crystal & space group & case & theory & small-strain Young's modulus [GPa] \\
\hline
AlSb & F-43m, no. 216 & [110] tensile deformation with full transverse and shear relaxation & r2SCAN & 86 \\